SSb4SeTe4, 2D form
functional: DFT-PBEsol
calculated max. energy gap near EF: 0.828 eV
calculated HOMO-LUMO gap: 0.828 eV

AsIn2P [Cm]
functional: PET-OMAD-S (machine-learned potential)
heat of formation: -0.20 eV atom⁻¹

MoSi6W2 [C222], neutral vacant W site, calculated in a cell of 36 atoms
functional: rSCAN
calculated HOMO-LUMO gap: 0.000 eV

HfN4Si2 [I-42d]
functional: DFT-PBE
heat of formation: -1.20 eV atom⁻¹